Simulation summary

When Bi2TaNbO8 (space group P2, #3) is calculated with HSE (remark: doubtful: it includes the strain energy of another functional's geometry), the energy of mixing from BiNbO4 and BiTaO4 in the P2/c structure is 0.466 meV/atom.